Computed values

1. SiGe [Imm2], (010) surface plane, 6.5 Å slab, dangling bonds saturated with H: DFT (PBEsol) distance between the slab's top and bottom atomic planes, not counting H 3.983 angstrom, minimum pair distance r_min (H atoms omitted) 2.338 angstrom
2. SiSn [Pmma], (100) surface plane, 8.3 Å slab, dangling bonds saturated with H: DFT-LDA distance between the slab's top and bottom atomic planes, not counting H 6.391 angstrom, minimum pair distance r_min (H atoms omitted) 2.327 angstrom